Within r2SCAN+rVV10, Cl₂ adsorbed on a bare In₀.₅Ga₀.₅As(110) slab (not dissociated, surface concentration 0.69E14 cm-2) (remark: the alloy is an ordered stand-in; at best metastable, as a reacted form is lower in r2SCAN+rVV10) is found to have a shortest adsorbate–surface Cl–Ga distance of 2.36 Å and a maximum adsorption-induced Cl–Cl bond length change of 0.326 Å.